Calculated properties

With LDA, we obtain for GaN:Ca,Zr (4.17 and 4.17 cat%, respectively), layered hexagonal structure with the layers fixed flat (relaxed lattice parameters and positions (zero stress), one Ga44Ca2Zr2N48 SQS, no configurational averaging) (remark: not checked against measurements) an a lattice parameter of 3.329 Å and a c of 4.646 Å.